First-principles data

Task: estimate the r2SCAN+rVV10 result for an initially bare In₂O₃(111) slab in the bixbyite structure with 6.8 O/nm² removed and 2 Br added in place of each (1.78 nm² slab cell) (remark: a rebuilt layer, which a real surface needn't reach).
Answer: ⟨q_Bader⟩, added Br, CN_In = 2 -0.50 e and ⟨d(Br–In)⟩ for added Br bonded to 2 In 2.682 Å

Task: estimate the r2SCAN+rVV10 result for hydroxylated wurtzite ZnO(0001) with 5.6 nm⁻² bridging OH, dosed to an adsorbed HF coverage of 1.8 nm⁻² (1.08 nm² slab cell) (remark: a rebuilt layer, which a real surface needn't reach; the polar slab has an unscreened field).
Answer: ⟨q_Bader⟩, added H, CN_O = 1 0.64 e and ⟨d(H–O)⟩ for added H bonded to 1 O 0.988 Å

Q: What does r2SCAN+rVV10 give for F adsorbed on clean Cu(110), coverage 11.2 nm⁻² (0.72 nm² slab cell) (remark: a rebuilt layer, which a real surface needn't reach)?
A: The ⟨q_Bader⟩, added F, CN_Cu = 3 is -0.71 e and the ⟨d(F–Cu)⟩ for added F bonded to 3 Cu is 2.062 Å.

Q: What does r2SCAN+rVV10 give for hydroxylated monoclinic HfO2(-111), with 2.3 terminal OH and 2.3 bridging OH per nm², after adsorbing 1.5 HF per nm² (1.31 nm² cell)?
A: The ⟨q_Bader⟩, added H, CN_O = 1 is 0.63 e and the ⟨d(H–O)⟩ for added H bonded to 1 O is 0.999 Å.